Simulation summary

monoclinic Au$_{8}$InSn$_{2}$ [C2/m] by DFT-LDA → electronic DOS in a window of about ±0.4 eV centered on the Fermi energy 0.327 states/eV per atom
monoclinic C$_{16}$H$_{24}$Cl$_{4}$CuN$_{2}$ [C2] by rVV10 (remark: doubtful) → hole conductivity effective mass (directional harmonic mean) 7.082 m_e
Sn3GeSi2 [I-4m2] by HSE06 hybrid DFT → lattice parameter a 4.273 Å, unit-cell edge length c 18.13 Å, density 4.865 g cm⁻³, mean NN distance 2.611 Å
monoclinic FeAuAs$_{4}$ [P2/m] by GGA-PBEsol → electronic DOS in a window of about ±0.2 eV centered on the Fermi energy 0.428 states/eV per atom
triclinic In$_{8}$GaSi [P1] by GAM → electronic DOS in a window of about ±0.2 eV centered on the Fermi energy 0.444 states/eV per atom
Ti3Mo2 [R-3m] by RPA@r2SCAN → E$_{f}$ -0.07 eV per atom
trigonal Ca$_{3}$Sc$_{3}$Si$_{2}$TaO$_{14}$ [P321] by HSE06 hybrid DFT → calculated bandgap 6.19 eV
trigonal ZrV$_{4}$Se$_{10}$ [P$\bar{3}$m1] by HSE06 hybrid DFT → electronic DOS in a window of about ±0.4 eV centered on the Fermi energy 0.283 states/eV per atom, spin polarisation near the Fermi level 80.29 %, largest atomic spin magnetic moment 1.340 μ_B
L10 MnGa [P4/mmm], under uniaxial strain of +1% in the [110] direction by GGA-PBEsol (remark: not the ground state) → lattice parameter a 2.765 Å, unit-cell edge length c 3.322 Å, density 8.155 g cm⁻³, mean NN distance 2.543 Å, smallest first-neighbour distance of manganese 2.543 Å, largest Mn–ligand distance in the first coordination shell 2.765 Å
hexagonal Ga$_{4}$SbAs$_{3}$ [P6$_{3}$mc], fixed Ga$_{4}$SbP$_{3}$ cell by GGA-PBEsol → elastic constant C$_{33}$ 186.6 GPa, elastic constant C$_{44}$ 31.41 GPa, Poisson's ratio (Voigt–Reuss–Hill average) 0.314, longitudinal wave velocity of the polycrystalline aggregate 5.025 km/s, aggregate shear-wave velocity V$_{S}$ 2.615 km/s, θ$_{D}$ from the mean sound velocity 311.1 K
monoclinic ZrMo$_{2}$SnSe$_{8}$ [P2/m], under 1 GPa pressure by HSE06 hybrid DFT → calculated bandgap 0.00 eV
tetragonal Sn$_{2}$GeSiN$_{4}$ [I$\bar{4}$2m] by DFT-LDA → calculated bandgap 0.00 eV
trigonal Hg$_{3}$STe$_{2}$ [P3m1], fixed Cd$_{3}$STe$_{2}$ cell by PET-OMAD-S (machine-learned potential) → elastic constant C$_{44}$ 8.93 GPa, Poisson's ratio (Voigt–Reuss–Hill average) 0.401, longitudinal wave velocity of the polycrystalline aggregate 2.781 km/s, aggregate shear-wave velocity V$_{S}$ 1.131 km/s, θ$_{D}$ from the mean sound velocity 121.5 K
Mg3Al2SiO8 [Cm], -0.5% biaxial strain in the (010) plane by HSE06+BSE → index of refraction n at a wavelength of 589 nm accounting for electron-hole attraction 1.784
cubic Ti$_{2}$PdAg [Fm$\bar{3}$m] by RPA@PBEsol (remark: doubtful: it includes the strain energy of another functional's geometry) → E$_{f}$ -0.18 eV per atom
Pb3SnMgTe5 [R3m], -3% uniaxial strain along [11-20] by N12-SX → calculated bandgap 0.79 eV